We ran r²SCAN on a substitutional Rh impurity (Rh$_{C}$) in cubic diamond (C) (defect charge of -1) (remark: such values missed their lab check; the ground state's spin is unsure; one k-point can split like atoms by about 0.3 eV) and found that its initial-state C 1s ΔBE referenced to the defect-free host (1 atom, distance to defect center 1.8 Å, algebraic minimum over 2 nonequivalent sites at that distance) is -2.98 eV, its initial-state C 1s core-level binding energy shift relative to the pristine crystal for an atom 1.8 Å from the defect center (higher value of 2 inequivalent site types at that distance) is -2.54 eV, its initial-state C 1s BE shift vs. the perfect crystal (avg. of 2 atoms, 1.9 Å from defect center) is -1.64 eV, its average initial-state C 1s core-level shift (CLS, binding-energy scale) from pristine bulk for 2 atoms in the shell 2.4 Å from the defect center, lower in value of the shell's 2 environments is -0.82 eV, its initial-state C 1s core-level binding energy shift relative to the pristine crystal, averaged over 2 atoms at 2.4 Å from the defect center (higher value of 2 inequivalent site types at that distance) is -0.75 eV and its initial-state C 1s ΔBE referenced to the defect-free host (1 atom, distance to defect center 2.6 Å, algebraic minimum over 2 nonequivalent sites at that distance) is -1.14 eV.
We ran r2SCAN with HSE06 band edges on a substitutional Pt impurity at the Zn site (Pt$_{Zn}$) in zinc-blende ZnSe (space group #216) (Δμ$_i$ = 0 for all elements, relative to the elemental phases) (remark: not checked against measurements) and found that its defect formation energy at mid-gap is 2.90 eV and its most stable charge state with the Fermi level at midgap is 0.00 e.
When the exchange reaction BBr(CH$_2$CH$_3$)$_2$(g) + Zn(C$_2$H$_5$)$_2$(g) → B(CH$_2$CH$_3$)$_3$(g) + Zn(C$_2$H$_5$)Br(g) is calculated with PBE0-D3(BJ)//ωB97X-D3(BJ) (remark: not checked against measurements), the Δ$_r$H(298 K) is -95.5 kJ mol⁻¹.
We ran r2SCAN molecular dynamics on one impact of a neutral 25 eV C atom on clean Si(100) surface with the p(2×2) buckled-dimer reconstruction (perpendicular impact on a slab at 0 K, lateral offsets of 1.79 Å from an uppermost Si and 0.84 Å from Si lying 1.4 Å below the top, depth positive below the highest host atom) (remark: one trajectory, not a mean) and found that its E$_{kin}$ of the slab at 0.4 fs is 0.00 eV, its E$_{kin}$ of the slab at 3.6 fs is 0.00 eV, its E$_{kin}$ of the slab at 6.6 fs is 0.01 eV, its E$_{kin}$ of the slab at 9.7 fs is 0.03 eV, its E$_{kin}$ of the slab at 12.6 fs is 0.04 eV and its E$_{kin}$ of the slab at 15.6 fs is 0.06 eV.
When H elimination from adsorbed Ir(hfac)(CO)$_2$, Ir(hfac)(CO)$_2$* → Ir(CF$_3$C(O)CC(CF$_3$)O)(CO)$_2$* + H*, on Ir(111) at an O precoverage of 5.0 nm⁻² (1.61 nm² cell, hfac: hexafluoroacetylacetonate) is calculated with rev-vdW-DF2 (remark: the barrier may be far too high, as the path may not begin at the reactant's lowest pose), the transition-state C–H bond length for the bond being broken is 1.50 Å, the modulus of the imaginary harmonic frequency of the transition structure on a rigid slab is 731 cm-1, the net charge on the adsorbate at the saddle point (Bader partitioning) is -0.32 e and the ZPE correction to E$_a$,fwd is -0.20 eV.
We ran PBEsol on rescaled r2SCAN geometries on a free-standing 1.89 nm thick (110) film of HfSi$_2$ (space group #63) (32 atomic planes thick, silicon outermost on each side, initially 0.38 Å from the silicon plane beneath, conduction along [001] at 300 K) (remark: not checked against measurements) and found that its ballistic electrical conductance per unit transverse length is 6.20 G₀/nm, its ballistic conductance normalised to cross-sectional area is 0.255 ×10¹⁵ S/m², its ratio of ballistic conductance per cross-sectional area to that of the bulk is 0.606 and its conductivity relative to bulk at the same constant relaxation time is 0.304.
We ran r²SCAN on TaP (100) (space group #109) (NbAs-type structure, 16.6 Å slab, relaxed in the 1×1 cell, a cut that shares one atomic plane's atoms between the two sides, with Ta and P outermost on both sides, on one of the slab's two faces, for the outermost P atom) (remark: r2SCAN probably overstates the clean faces' magnetism; the clean faces are a reconstruction, which may need heat to form) and found that its d$_{min}$(P–Ta), lower of 2 distinct values is 2.431 Å and its minimum P–Ta separation (largest of its 2 different values) is 2.517 Å.
We ran r2SCAN+rVV10 on rev-vdW-DF2 geometries on an ordered monolayer of the sulfonic acid C10H5F17O3S (R-SO3H → RSO3* + ½ H2, R = 1H,1H,2H,2H-perfluorodecyl) on clean RuAl(110) (molecules packed at 3.19 per nm², 2 to a cell) (remark: this kind of calculation missed its lab check; r2SCAN+rVV10's magnetism here may be an artefact; such changes were mostly too negative) and found that its work function difference (coated minus uncoated) is 0.51 eV.
We ran HSE06 on the C–Li complex (C$_{O}$–Li$_{i}$) in quartz (SiO$_2$) (space group #154) (lowest-energy configuration for each charge state) (remark: not checked against measurements) and found that its algebraically smallest eigenvalue of P$_{ij}$, the elastic dipole tensor, in the -1 charge state with E$_F$ at the valence-band edge (positive if the crystal expands) is -3.2 eV, its median eigenvalue of P$_{ij}$ for q = -1 and E$_F$ = E$_v$ (positive = lattice expansion) is 3.9 eV and its largest elastic dipole eigenvalue at charge -1, Fermi energy at the valence-band maximum (positive if the lattice expands) is 6.1 eV.
When a substitutional Mn impurity at the Ti site (Mn$_{Ti}$) in tetragonal SrTiO$_3$ (space group #140) (charge -1, spin 2, about C1 symmetry, nucleus: Ti with 6 O at 1.83 to 2.04 Å, 3.91 Å from the atom with the most spin) is calculated with r2SCAN on HSE06 geometries (remark: not checked against measurements; some of the distortion may be the host's own), the ⁴⁷Ti quadrupolar coupling constant is -26.7 MHz.
When gaseous W(CO)3(NH3) (name: amminetricarbonyltungsten) is calculated with CCSD(T)//ωB97X-D3(BJ) (remark: not checked against measurements), the vertical ionisation energy (VIE) is 7.40 eV, the IP_ad is 7.27 eV, the E(neutral) − E(anion) with both at the neutral equilibrium geometry is 0.85 eV, the electron affinity E(optimized neutral) − E(optimized anion) is 1.04 eV and the negative-ion vertical detachment energy is 1.17 eV.
When an ordered alloy with Sn on 1 of 8 Ga sites in GaAs (space group F-43m) (neutral Ga7SnAs8 cell of symmetry F-43m) is calculated with RPBE, the mean lattice parameter ⟨a⟩ (host-cell basis) is 5.908 Å.
We ran harmonic transition-state theory on optB88-vdW//rev-vdW-DF2 on the reaction Pt(cod)* → Pt(cyclo[CH$_2$CH$_2$CHCHCH$_2$CHCHCH])* + H* on Pt(111) (cod: 1,5-cyclooctadiene) (remark: the same calculation in rev-vdW-DF2 missed its lab check on barriers) and found that its lg(k$_{fwd}$/s⁻¹) at 200 °C is 2.5, its lg(k$_{fwd}$/s⁻¹) at 300 °C is 4.3, its lg(k$_{fwd}$/s⁻¹) at 400 °C is 5.6 and its log10 of the site-normalized backward rate constant in s⁻¹ at unit coverages, 300 °C is 7.2.
We ran PBEsol on HSE06 geometries on the Ga–O complex (Ga$_{Al}$–O$_{N}$) in wurtzite AlN (space group #186) (charge 0, spin 1/2, about Cs symmetry, nucleus: Ga with 3 N at 1.96 to 1.97 Å, part of the defect and with the most spin) (remark: this charge is never the stable one) and found that its ⁶⁹Ga nuclear quadrupole coupling eQV_zz/h is 21.9 MHz and its local spin population from Voronoi analysis is 0.340 electrons.
We ran r2SCAN+rVV10//rev-vdW-DF2 on the surface reaction WOF$_4$_ad → WOF$_3$_ad + F_ad on Si-terminated WSi$_2$(112) (tetragonal phase) in the presence of 12.1 coadsorbed O per nm² (A = 1.24 nm²) (remark: the same calculation in rev-vdW-DF2 missed its lab check on clean surfaces' barriers; the barrier may be too high, as the path starts above the reactants' lowest state; the surface itself rearranges; the layer rearranges into a higher form than its reference, and a lower one may exist; may include a further rebuilding of the surface; DFT didn't follow the whole path; an earlier saddle may be higher; the clean surface's value is doubtful) and found that its transition-state destabilisation relative to the clean surface, both energies referenced to the gas (positive = less stable) is 0.14 eV.
When F on N's site with added H near the interface of Al2O3 on GaN(0001) (Ga-face GaN(0001)/Al$_2$O$_3$, interface no. 1, 4.7 Å on the GaN side) is calculated with HISS (remark: one site in one model; not checked against measurements), the passivation energy ΔE$_{pass}$ w.r.t. molecular H$_2$ at E$_F$ − E$_{VBM}$ = E$_g$/2 in GaN (< 0 if exothermic) is 0.69 eV.
When an O atom (in C2H5O; bonded to C, and to 2 Hf of the surface) of reacted Si(OEt)4 (split into C6H15O3Si (on Hf and O) and C2H5O (on Hf)) on bare monoclinic HfO2(001) (coverage 0.95 per nm²) is calculated with PBEsol ΔSCF on r2SCAN+rVV10 geometries (remark: not checked against measurements; the surface is metastable, as it has a lower form; other products may be lower), the O 1s core-level shift (CLS) referenced to O bonded to C and Si in gas-phase tetraethoxysilane is -0.47 eV.
We ran rev-vdW-DF2 on r2SCAN+rVV10 geometries on one F atom on free-standing graphene with a six-atom hole (one ring) whose 6 rim atoms each carry one F (remark: r2SCAN+rVV10 missed the one such barrier measured; changing places with one of the sheet's atoms may be far easier; changing places with one of the sheet's atoms is probably far easier; partly strain, at r2SCAN+rVV10's lattice constant) and found that its ΔE from the free atom to the saddle point for through-sheet diffusion is -0.28 eV, its relative energy at the transition state for passing through the sheet (reference ½ F$_2$) is 0.90 eV and its penetration TS energy referenced to an adatom on the defect-free sheet is 1.61 eV.
We ran rev-vdW-DF2 on the band of the bend of OH bonded to two Al (the 3rd highest in wavenumber of 4 such; one mode per cell) at the reacting site after the step O-H* + HfCl4 → O-HfCl3* + HCl on amorphous Al2O3 with 7.2 OH per nm² (1.1 nm² cell) (remark: such values missed their lab check in r2SCAN+rVV10; one small patch, and a learned potential made the glass; other bonds also changed, which the equation doesn't show; the product may have lower forms) and found that its harmonic wavenumber is 892 cm-1.
We ran DD-PBE0 on HSE06 geometries on the F–Zn complex (F$_{O}$–Zn$_{Ga}$) in monoclinic Ga$_2$O$_3$ (charge +1, spin 1/2, on the Ga site with 4 O at a mean 1.84 Å and the O site with 3 Ga at a mean 1.91 Å, about C1 symmetry, nucleus: Ga with 4 O at 1.82 to 1.88 Å, 3.28 Å from the atom with the most spin) and found that its ⁶⁹Ga nuclear quadrupole coupling eQV_zz/h is 21.6 MHz and its local spin population from Voronoi analysis is -0.003 electrons.
When an O atom (bonded to 1 In and 2 Ga; 3.46 Å from the defect) at an O vacancy holding one H (charge -1; as H on metal; the missing O was bonded to 3 Ga; nearest metals Ga at 1.9 Å, Ga at 2.1 Å, Ga at 2.4 Å, Ga at 2.7 Å and Ga at 3.4 Å) in amorphous indium gallium oxide with an atomic In:Ga ratio of 1:2 is calculated with HSE06 on r2SCAN geometries (remark: such values missed their lab check; a learned potential made the glass; it may ionize in a larger cell; metals trap two of the electrons, and in HSE06 such forms are almost never as stable as charge +1; the sign means little, as η is near 1), the ¹⁷O quadrupolar coupling constant C_Q is 5.25 MHz.
When an F atom (bonded to Si of the surface) of reacted NF3 (split into F2N (on Ge) and F (on Si)) on OH/H-terminated Si$_{0.5}$Ge$_{0.5}$(100) (OH on Si and H on Ge of each dimer, alternating sides along the row) (adsorbed at a surface density of 0.82 × 10¹⁴ per cm²) is calculated with PBEsol ΔSCF on r2SCAN+rVV10 geometries (remark: not checked against measurements; one random arrangement of the alloy; other products may be lower), the F 1s binding energy shift relative to F bonded to N in gas-phase NF$_3$ is -4.78 eV.
We ran r²SCAN on a Zn atom (bonded to 4 O; 3.43 Å from the defect) at an O vacancy holding two H (charge 0; as two H on metals; the missing O was bonded to 1 Ga and 3 Zn; nearest metals Ga at 1.6 Å, Zn at 2.1 Å, Zn at 2.2 Å, Zn at 2.7 Å and Zn at 3.4 Å) in amorphous In-Ga-Zn-O (In:Ga:Zn = 1:3:6) (remark: such values missed their lab check; a learned potential made the glass) and found that its ⁶⁷Zn quadrupolar coupling constant C_Q is 18.4 MHz and its electric-field-gradient (EFG) asymmetry η is 0.61.
When the reaction Ru(CH2CHCHCH2)(PhEt)* → Ru(CH2CHCHCH2)* + PhEt* on Ru(0001) precovered with 7.5 O per nm² (1.59 nm² cell, PhEt: ethylbenzene) is calculated with rev-vdW-DF2 (remark: this method missed its lab check on clean surfaces' barriers; the saddle is mainly another motion than the bond's breaking), the E$_a$,app (from the gas-phase reactant) is -2.37 eV and the transition-state destabilisation relative to the clean surface, both energies referenced to the gas (positive = less stable) is 0.90 eV.
We ran HSE06 on r2SCAN geometries on a Ga atom (bonded to 4 O; 3.31 Å from the defect) at an O vacancy holding one H (charge -1; as H on metal; the missing O was bonded to 2 In and 2 Zn; nearest metals Zn at 1.7 Å, Zn at 1.9 Å, In at 2.4 Å, Zn at 2.5 Å and Ga at 3.2 Å) in amorphous In-Ga-Zn-O (In:Ga:Zn = 3:1:1) (remark: such values missed their lab check; a learned potential made the glass; it may ionize in a larger cell; metals trap two of the electrons, and in HSE06 such forms are almost never as stable as charge +1; includes a lasting rearrangement of the glass) and found that its quadrupole interaction constant C_Q of the ⁷¹Ga nucleus is 17.0 MHz.
When a single silver solute atom on a substitutional site 0.7 Å below the (111) surface of molybdenum is calculated with rev-vdW-DF2 (remark: this method missed its lab check on pure metals), the ΔE$_{sub}$ (Ag from Ag(s), Mo to Mo(s)) is 0.94 eV and the segregation energy E$_{seg}$ with respect to the same type of site at a depth of 5.2 Å (negative if this site is favoured) is -1.22 eV.
We ran r2SCAN on r2SCAN+rVV10 geometries on a surface Zr atom (bonded to 6 O, and to C of the adsorbate; 0.9 Å below the adsorbate-free surface's top heavy atom) beside intact adsorbed ZnEt2 on bare monoclinic ZrO2(-111) (coverage 0.75 per nm²) and found that its Bader charge on Zr in the ground state is 2.62 e and its QTAIM charge of Zr in the presence of the core hole, including the hole's charge is 2.63 e.
We ran r²SCAN on an O atom (bonded to 2 Ga and 1 Zn; 3.74 Å from the defect) at interstitial H (charge -1; as a hydroxyl; nearest metals Zn at 2.5 Å, Ga at 2.5 Å, Zn at 2.6 Å, Ga at 2.7 Å and Zn at 2.8 Å) in amorphous gallium zinc oxide with an atomic Ga:Zn ratio of 1:2 (remark: not checked against measurements; a learned potential made the glass; it may ionize in a larger cell; metals trap two of the electrons, and in HSE06 such forms are almost never as stable as charge +1; without the cell's charged background, about 0.2 eV higher per unit of positive charge; with the core hole its sign may differ) and found that its initial-state O 1s core-level shift (CLS) from the mean O binding energy in the defect-free film is 0.25 eV and its O 1s binding energy shift in the initial-state approximation, relative to the same atom without the defect is 0.03 eV.
We ran DD-RSH-CAM on a substitutional Re impurity at the Ga site (Re$_{Ga}$) in Ga$_3$AlP$_4$ (space group #215) (chemically ordered alloy) and found that its Re–P nearest-neighbour bond length for charge -1 is 2.29 Å and its Re dopant offset from the lattice site at q = -1 is 0.10 Å.
We ran HSE06 on r2SCAN geometries on an In atom (bonded to 6 O; 3.75 Å from the defect) at interstitial H (charge +1; as a hydroxyl; nearest metals In at 2.8 Å, Zn at 2.8 Å, In at 2.9 Å, Ga at 3.4 Å and In at 3.7 Å) in amorphous In-Ga-Zn-O (In:Ga:Zn = 10:1:1) (remark: such values missed their lab check, which had only other elements; a learned potential made the glass; includes a lasting rearrangement of the glass) and found that its C_Q(¹¹⁵In) is -200 MHz.
When a defect pair of a substitutional vanadium impurity at the Si site and interstitial C in 4H-SiC (4H polytype, charge +1, spin 1, on the quasi-cubic site of Si, about C3v symmetry, nucleus: V with 5 C at 1.75 to 2.24 Å and 3 Si at 2.58 Å, part of the defect and with the most spin) is calculated with PBEsol on HSE06 geometries (remark: not checked against measurements; the ground state is unsure), the C$_Q$(⁵¹V) is 7.73 MHz.
When a Zn atom (bonded to 4 O; 2.53 Å from the defect) at an O vacancy (charge +2; the missing O was bonded to 2 In and 2 Zn; nearest metals In at 2.4 Å, In at 2.4 Å, Zn at 2.5 Å, Zn at 2.5 Å and Zn at 2.8 Å) in amorphous indium zinc oxide with an atomic In:Zn ratio of 1:2 is calculated with r²SCAN (remark: not checked against measurements; a learned potential made the glass; includes a lasting rearrangement of the glass; without the cell's charged background, about 0.2 eV higher per unit of positive charge; with the core hole its sign may differ), the initial-state Zn 1s core-level shift (CLS) from the mean Zn binding energy in the defect-free film is -0.12 eV and the Zn 1s binding energy shift in the initial-state approximation, relative to the same atom without the defect is -0.21 eV.